Tl2MnFCl3 (space group Immm, #71) was studied in PBEsol+DMFT (remark: not the ground state), where its maximum dynamically screened moment of a d shell in the paramagnetic state equals 4.881 μB and its largest unscreened (instantaneous) d-shell local moment equals 4.893 μB.
Zr2IrCo (space group P4/mmm) was studied in PBEsol+DMFT, where its maximum dynamically screened moment of a d shell in the paramagnetic state equals 0.860 μB, its largest unscreened (instantaneous) d-shell local moment equals 1.586 μB and its m*/m_band equals 2.124.
Within PBEsol+DMFT, Co6PtNi (space group C2/m, #12) (-1.2% uniaxial strain along [100]) is found to have a maximum dynamically screened moment of a d shell in the paramagnetic state of 0.894 μB, a largest unscreened (instantaneous) d-shell local moment of 1.654 μB and a m*/m_band of 2.341.
Within PBEsol+DMFT, V3Pt5 (space group P4/mmm, #123) is found to have a maximum dynamically screened moment of a d shell in the paramagnetic state of 0.365 μB, a largest unscreened (instantaneous) d-shell local moment of 1.934 μB and a m*/m_band of 1.295.
Within PBEsol+DMFT, TiMo4In (space group F-43m, #216) is found to have a maximum dynamically screened moment of a d shell in the paramagnetic state of 0.170 μB, a largest unscreened (instantaneous) d-shell local moment of 1.759 μB and a m*/m_band of 1.138.
1T-Nb2CS2 (at 1.5 GPa) was studied in PBEsol+DMFT, where its maximum dynamically screened moment of a d shell in the paramagnetic state equals 0.000 μB, its largest unscreened (instantaneous) d-shell local moment equals 1.660 μB and its m*/m_band equals 1.046.
Ag2CuAlSe4 (space group I-4, #82) was studied in PBEsol+DMFT, where its maximum dynamically screened moment of a d shell in the paramagnetic state equals 0.025 μB, its largest unscreened (instantaneous) d-shell local moment equals 0.401 μB and its m*/m_band equals 1.004.
Within PBEsol+DMFT, NbW4Si3C8 (space group P3m1, #156) is found to have a maximum dynamically screened moment of a d shell in the paramagnetic state of 0.062 μB, a largest unscreened (instantaneous) d-shell local moment of 1.656 μB and a m*/m_band of 1.010.
TlAgMnSnI6 (space group R3, #146) was studied in PBEsol+DMFT, where its maximum dynamically screened moment of a d shell in the paramagnetic state equals 4.869 μB and its largest unscreened (instantaneous) d-shell local moment equals 4.883 μB.
RuCo5 (space group Cmmm, #65) was studied in PBEsol+DMFT, where its maximum dynamically screened moment of a d shell in the paramagnetic state equals 0.538 μB, its largest unscreened (instantaneous) d-shell local moment equals 1.564 μB and its m*/m_band equals 1.798.
MoNi9As2 (space group P4/mmm, #123) (+2.4% biaxial strain in the (110) plane) was studied in PBEsol+DMFT, where its maximum dynamically screened moment of a d shell in the paramagnetic state equals 0.294 μB, its largest unscreened (instantaneous) d-shell local moment equals 1.804 μB and its m*/m_band equals 1.515.
Within PBEsol+DMFT, Fe5Co2Ni (space group I4/mmm, #139) (+2% biaxial strain in the (001) plane) is found to have a maximum dynamically screened moment of a d shell in the paramagnetic state of 2.373 μB and a largest unscreened (instantaneous) d-shell local moment of 2.658 μB.
K2MnSe2 (space group Ibam, #72) was studied in PBEsol+DMFT (remark: not the ground state), where its maximum dynamically screened moment of a d shell in the paramagnetic state equals 4.768 μB and its largest unscreened (instantaneous) d-shell local moment equals 4.792 μB.
MoVSSe3 (space group P3m1, #156) was studied in PBEsol+DMFT, where its maximum dynamically screened moment of a d shell in the paramagnetic state equals 0.543 μB, its largest unscreened (instantaneous) d-shell local moment equals 1.932 μB and its m*/m_band equals 1.449.
ScFeO3 (space group P4mm, #99) was studied in PBEsol+DMFT, where its maximum dynamically screened moment of a d shell in the paramagnetic state equals 4.631 μB and its largest unscreened (instantaneous) d-shell local moment equals 4.665 μB.
SrRhO6Br (space group P312) was studied in PBEsol+DMFT, where its maximum dynamically screened moment of a d shell in the paramagnetic state equals 0.031 μB and its largest unscreened (instantaneous) d-shell local moment equals 1.173 μB.
TaNbVWTe8 (space group Cm) (+4.5% biaxial strain in the (100) plane, other dimensions held) was studied in PBEsol+DMFT, where its maximum dynamically screened moment of a d shell in the paramagnetic state equals 1.361 μB, its largest unscreened (instantaneous) d-shell local moment equals 2.245 μB and its m*/m_band equals 1.816.
Within PBEsol+DMFT, PtPd3Ni4 (space group I4/mmm, #139) is found to have a maximum dynamically screened moment of a d shell in the paramagnetic state of 0.485 μB, a largest unscreened (instantaneous) d-shell local moment of 1.059 μB and a m*/m_band of 2.131.
LuMn2Sn2 (space group I4/mmm) (on the lattice of LuMn2Ge2) was studied in PBEsol+DMFT, where its maximum dynamically screened moment of a d shell in the paramagnetic state equals 2.496 μB and its largest unscreened (instantaneous) d-shell local moment equals 2.939 μB.
Within PBEsol+DMFT, Au6NiBi (space group P4/mmm, #123) (on the lattice of Pd6NiBi) is found to have a maximum dynamically screened moment of a d shell in the paramagnetic state of 0.153 μB, a largest unscreened (instantaneous) d-shell local moment of 0.957 μB and a m*/m_band of 1.312.
Within PBEsol+DMFT, Co3Ni2 (space group P4/mmm) is found to have a maximum dynamically screened moment of a d shell in the paramagnetic state of 1.134 μB, a largest unscreened (instantaneous) d-shell local moment of 1.706 μB and a m*/m_band of 2.571.
Within PBEsol+DMFT, Co2PtNi3 (space group P3m1, #156) (-2.4% biaxial strain in the (0001) plane) is found to have a maximum dynamically screened moment of a d shell in the paramagnetic state of 1.052 μB, a largest unscreened (instantaneous) d-shell local moment of 1.691 μB and a m*/m_band of 2.426.
Within PBEsol+DMFT, CoPt5 (space group C2/m) is found to have a maximum dynamically screened moment of a d shell in the paramagnetic state of 1.654 μB and a largest unscreened (instantaneous) d-shell local moment of 1.914 μB.
CsVAs2Se7 (space group C2, #5) (on the lattice of CsVAs2S7) was studied in PBEsol+DMFT, where its maximum dynamically screened moment of a d shell in the paramagnetic state equals 1.124 μB, its largest unscreened (instantaneous) d-shell local moment equals 2.062 μB and its m*/m_band equals 2.068.
Pt2NiCu3 (space group C2/m) was studied in PBEsol+DMFT, where its maximum dynamically screened moment of a d shell in the paramagnetic state equals 0.236 μB, its largest unscreened (instantaneous) d-shell local moment equals 1.022 μB and its m*/m_band equals 1.390.
Within PBEsol+DMFT, CoWSb2 (space group P6_3/mmc, #194) is found to have a maximum dynamically screened moment of a d shell in the paramagnetic state of 0.126 μB, a largest unscreened (instantaneous) d-shell local moment of 1.314 μB and a m*/m_band of 1.185.
Within PBEsol+DMFT, NbCu3 (space group Pm-3m, #221) (on the lattice of NbRu3) is found to have a maximum dynamically screened moment of a d shell in the paramagnetic state of 1.111 μB, a largest unscreened (instantaneous) d-shell local moment of 2.096 μB and a m*/m_band of 1.562.
Within PBEsol+DMFT, AuCu2GaS4 (space group Fmm2, #42) is found to have a maximum dynamically screened moment of a d shell in the paramagnetic state of 0.019 μB, a largest unscreened (instantaneous) d-shell local moment of 0.419 μB and a m*/m_band of 1.007.
Ta2VFe3 (space group R-3m, #166) was studied in PBEsol+DMFT, where its maximum dynamically screened moment of a d shell in the paramagnetic state equals 0.431 μB, its largest unscreened (instantaneous) d-shell local moment equals 1.817 μB and its m*/m_band equals 1.364.
Ni3Li3Ga2 (space group Pmmm, #47) was studied in PBEsol+DMFT, where its maximum dynamically screened moment of a d shell in the paramagnetic state equals 0.066 μB, its largest unscreened (instantaneous) d-shell local moment equals 0.958 μB and its m*/m_band equals 1.214.
Within PBEsol+DMFT, Hg3Ni4Si (space group P4/mmm, #123) (at 9 GPa) is found to have a maximum dynamically screened moment of a d shell in the paramagnetic state of 0.091 μB, a largest unscreened (instantaneous) d-shell local moment of 0.930 μB and a m*/m_band of 1.346.
CrAl (space group Fd-3m, #227) was studied in PBEsol+DMFT, where its maximum dynamically screened moment of a d shell in the paramagnetic state equals 0.258 μB, its largest unscreened (instantaneous) d-shell local moment equals 2.106 μB and its m*/m_band equals 1.407.